DFT results

crystal, space group, theory, MLIP-predicted bulk modulus (Reuss average) at 300 K [GPa]
Zr5Ga2Si, Cmcm, "PET-MAD, Reuss's bound at 300 K (on a structure that the potential relaxed and DFT didn't)", 105